crystal	symmetry	system	functional	remark	result
ordered Hf$_{0.5}$Ti$_{0.5}$N	C2/m, no. 12	+2.4% (001) biaxial strain	r²SCAN+rVV10	-	density of states within about 0.2 eV of the Fermi level 0.429 states/eV per atom
CoV$_{2}$Se$_{4}$	C2/m, no. 12	+2% uniaxial deformation along [100], cell otherwise fixed	r2SCAN meta-GGA	-	density of states within about 0.2 eV of the Fermi level 0.666 states/eV per atom; energy relative to the unstrained cell 3.032 meV/atom; uniaxial stress, positive in tension 2.824 GPa
GaSbP2	P-4m2	on the lattice of GaAlP2	GGA-PBEsol	-	density of states within about 0.2 eV of the Fermi level 0.582 states/eV per atom
CrNbTe$_{4}$	P2/m, no. 10	same cell size and shape as CrVTe$_{4}$	rev-vdW-DF2	-	density of states within about 0.2 eV of the Fermi level 0.558 states/eV per atom; spin polarisation near the Fermi level 2.03 %; largest spin moment on one atom 2.621 μB
VWC2	Pmm2	on the lattice of TaWC2	WC	-	density of states within about 0.2 eV of the Fermi level 0.859 states/eV per atom; mean Fermi velocity 2.587 10⁵ m/s
CrNi$_{3}$	R$\bar{3}$m, no. 166	-2.4% (0001) biaxial strain	GGA-PBE	-	density of states within about 0.2 eV of the Fermi level 1.421 states/eV per atom; mean Fermi velocity 2.621 10⁵ m/s; spin polarisation near the Fermi level -30.42 %; largest spin moment on one atom 0.429 μB; energy relative to the unstrained cell 20.28 meV/atom; mean in-plane stress, positive in tension -12.67 GPa
δ-titanium mononitride	-	+1.6% uniaxial deformation along [001], cell otherwise fixed	GGA-PBEsol	-	density of states within about 0.2 eV of the Fermi level 0.413 states/eV per atom; mean Fermi velocity 7.171 10⁵ m/s; energy relative to the unstrained cell 4.569 meV/atom; uniaxial stress, positive in tension 9.647 GPa
ordered Ge$_{0.125}$Si$_{0.875}$	R3, no. 146	-1% (0001) biaxial strain	GGA-PBE	doubtful	density of states within about 0.2 eV of the Fermi level 0.111 states/eV per atom
WTiSe$_{2}$Te$_{2}$	P3m1, no. 156	-	PBE+D3(BJ)	-	density of states within about 0.2 eV of the Fermi level 0.384 states/eV per atom
Nb$_{3}$RuCN$_{2}$	I4mm, no. 107	under 6 GPa pressure	DFT-LDA	-	density of states within about 0.2 eV of the Fermi level 0.574 states/eV per atom
CaHfPd$_{4}$P$_{4}$	C2/m, no. 12	under uniaxial strain of -2% in the [010] direction	GGA-PBE	doubtful: the cell's symmetry or starting geometry may have kept it from a lower structure	density of states within about 0.2 eV of the Fermi level 0.347 states/eV per atom; energy relative to the unstrained cell 12.03 meV/atom; uniaxial stress, positive in tension -2.736 GPa
IrCoAl2	P4/mmm	on the lattice of IrRhAl2	GGA-PBE	-	density of states within about 0.2 eV of the Fermi level 0.340 states/eV per atom; mean Fermi velocity 3.940 10⁵ m/s; spin polarisation near the Fermi level 35.42 %; largest spin moment on one atom 0.375 μB
V$_{4}$CN$_{3}$	P3m1, no. 156	-	LAK	-	density of states within about 0.2 eV of the Fermi level 0.651 states/eV per atom
NaCl-type lanthanum monosulphide	-	under 1 GPa pressure	GGA-PBE	-	density of states within about 0.2 eV of the Fermi level 0.577 states/eV per atom; mean Fermi velocity 6.891 10⁵ m/s; Drude plasma energy (mean over directions) 5.747 eV; resistivity times mean free path, ρλ (mean over directions) 11.18 10⁻¹⁶ Ω m²
Al$_{2}$Rh	P4/mmm, no. 123	shear strain of +4.5% between the [100] and [001] directions	RPBE	-	density of states within about 0.2 eV of the Fermi level 0.430 states/eV per atom; mean Fermi velocity 7.023 10⁵ m/s; energy relative to the unstrained cell 5.674 meV/atom; shear stress 2.406 GPa
GeSi$_{3}$C$_{3}$Sn	P3m1, no. 156	+1.6% uniaxial deformation along [11$\bar{2}$0], cell otherwise fixed	revTPSS	-	density of states within about 0.2 eV of the Fermi level 0.126 states/eV per atom